According to r2SCAN on HSE06 geometries, B on Si's site next to a vacancy of Si in diamond cubic Si (space group Fd-3m) (charge 0, spin 1/2, about Cs symmetry, nucleus: Si with 4 Si at 2.36 Å, 3.81 Å from the atom with the most spin) (remark: the isotropic part lacks core polarization) has an isotropic hyperfine constant a(²⁹Si) of -28.9 MHz and a b(²⁹Si) (A∥ = a + 2b) of -4.47 MHz. According to r2SCAN on HSE06 geometries, P on C's site next to a vacancy of C in 4H-SiC (space group P63mc) (4H polytype, charge +2, spin 1/2, on the quasi-cubic site of C and the quasi-cubic site of C, about C1 symmetry, nucleus: Si with 2 C at 1.87 Å, 1 P at 2.21 Å and 1 Si at 2.63 Å, 3.23 Å from the atom with the most spin) (remark: the isotropic part lacks core polarization) has an isotropic hyperfine constant a(²⁹Si) of -173 MHz and a b(²⁹Si) (A∥ = a + 2b) of -15.8 MHz. According to DD-PBE0 on HSE06 geometries, a V(Si)-V(O) pair in alpha-quartz O2Si (space group P3_221, trigonal) (charge -1, spin 1/2, about C1 symmetry, nucleus: Si with 4 O at 1.60 to 1.65 Å, 3.74 Å from the atom with the most spin) (remark: the isotropic part lacks core polarization) has an isotropic hyperfine constant a(²⁹Si) of 13.1 MHz and a b(²⁹Si) (A∥ = a + 2b) of -3.23 MHz. At the HSE06 level, an O(i)-O(i) pair in β-N4Si3 (charge -1, spin 1/2, about C1 symmetry, nucleus: Si with 4 N at 1.72 to 1.74 Å, 2.61 Å from the atom with the most spin) (remark: the isotropic part lacks core polarization) shows an isotropic hyperfine constant a(²⁹Si) of -54.6 MHz and a b(²⁹Si) (A∥ = a + 2b) of -5.02 MHz.